Calculated properties

GaN in the NaCl (B1) structure containing 8.33% lithium and 8.33% phosphorus on the metal sites, stress-free, one quasi-random Ga40Li4P4N48 cell; r2SCAN+rVV10; average effective coordination number of N: 4.7; mean bond length around N: 2.011 angstrom